First-principles data

| crystal | space group | system | theory | remark | result |
|---|---|---|---|---|---|
| NbSSe | #187 | (0001) biaxial strain, ε = +1.5% | PBE+D3(BJ) | - | strain energy 5.282 meV per atom; half-trace of the in-plane stress tensor (compression negative) 3.070 GPa |
| Ca2CdMn2O7 | #63 | - | PBE+U | - | largest on-site spin moment 3.160 μ_B |
| 1T-PtSe2 | - | P = 2 GPa | PBE+D3(BJ) | - | average DOS within approximately ±0.2 eV of the Fermi level 0.247 states/eV per atom |
| KLaRu2Se6 | #123 | - | vdW-DF-cx | doubtful: it includes the strain energy of another functional's geometry | formation energy per atom -0.61 eV per atom |